Calculated properties

According to TASK, BaPbMo2O8 [I-4] has a m_h* (harmonic average over directions) of 2.518 m_0.
At the r2SCAN-L level, MgHgZn2S4 [R3m] shows a m_h* (harmonic average over directions) of 0.543 m_0.
According to DFT-LDA, Ga6AsP3Sb2 [P1] has a m_h* (harmonic average over directions) of 0.089 m_0.
At the GAM level, MgCd2ZnS4 [R3m] shows a m_h* (harmonic average over directions) of 0.546 m_0, a shear modulus (VRH average) of 20.96 GPa, a Young's modulus (Voigt–Reuss–Hill average) of 55.27 GPa, a single-crystal elastic constant C11 of 83.95 GPa and a single-crystal elastic constant C12 of 36.85 GPa.
At the PBEsol+D3(BJ)-ATM level, MgCuAgSiSe4 [I-4] shows a m_h* (harmonic average over directions) of 0.297 m_0, a shear modulus (VRH average) of 17.85 GPa, a Young's modulus (Voigt–Reuss–Hill average) of 49.20 GPa, a frequency of the highest optical mode at Γ in the computed cell of 407.8 cm^-1, a mixing energy relative to MgCu2SiSe4 and MgAg2SiSe4 in the I-42m structure of 0.928 meV atom⁻¹ and a ν (Hill average) of 0.379.
At the optB86b-vdW level, CuScSi2O6 [R32] (remark: doubtful) shows a m_h* (harmonic average over directions) of 3.739 m_0.
According to BLYP, CsAgMgTe2 [I-4m2] has a m_h* (harmonic average over directions) of 0.490 m_0.
At the r²SCAN level, CaGaAlS4 [P4/nbm] shows a m_h* (harmonic average over directions) of 0.797 m_0.
According to r²SCAN, Au3NbSe2Te2 [Cmm2] has a m_h* (harmonic average over directions) of 0.333 m_0.
According to MGGAC, Fr2MnCl6 [Fm-3m] (remark: doubtful) has a m_h* (harmonic average over directions) of 3.054 m_0.
At the GGA-PBEsol level, ZnInPS [R3m] shows a m_h* (harmonic average over directions) of 0.204 m_0, a shear modulus (VRH average) of 31.12 GPa, a Young's modulus (Voigt–Reuss–Hill average) of 81.04 GPa, a single-crystal elastic constant C11 of 116.0 GPa and a single-crystal elastic constant C12 of 46.35 GPa.
According to GGA-PBEsol, Cu3AgCl4 [I-42m] has a m_h* (harmonic average over directions) of 0.628 m_0, a shear modulus (VRH average) of 3.03 GPa, a Young's modulus (Voigt–Reuss–Hill average) of 8.92 GPa, a single-crystal elastic constant C11 of 61.75 GPa and a single-crystal elastic constant C12 of 54.41 GPa.